Calculated properties

Calculations on monoclinic Sn2HfRuO6 in C2/m with DFT (PBEsol) yield a density of 8.055 g/cm³, a mean distance to the closest neighbouring atom of 2.079 Å, an a-axis lattice constant of 9.647 Å, a unit-cell parameter b of 5.599 Å, a cell length c of 5.750 Å and an angle between the a and c axes of the conventional cell of 125.5 °. Calculations on tetragonal SnSiO4 in I41md with MACE-MPA-0 (machine-learned potential) (remark: without LO-TO splitting) yield a highest-frequency Γ mode without LO–TO splitting of 841 cm-1. With PW91, we obtain for trigonal W2AlN3 in P3m1 a density of states N(E) averaged over approximately EF ± 0.4 eV of 0.544 states/eV per atom. With DFT (PBE), we obtain for tetragonal ZrSnSe4 in P-4m2 (at a pressure of 1 GPa) a (V − V0)/V0 of -1.804 %. With DFT (r2SCAN), we obtain for CrN in I4/mmm (at 5 GPa) a net magnetic moment μ of 0.00 μB per atom. With DFT (PBEsol), we obtain for triclinic Li4H4SeSO10 in P1 (+1% uniaxial deformation along [100], cell otherwise fixed) a mean distance to the closest neighbouring atom of 1.470 Å, a min. Li–1NN distance of 1.923 Å and a first-shell Li bond distance (max.) of 1.993 Å. Calculations on Cr3SnO8 in C2/m with DFT (LDA) yield a density of states N(E) averaged over approximately EF ± 0.4 eV of 0.351 states/eV per atom and a maximum site-projected spin moment of 1.962 Bohr magnetons. With DFT (PBE), we obtain for Hf3Zr2N5 in C2/m (-0.8% uniaxial strain along [001]) a volume per atom of 11.8 Å3/atom.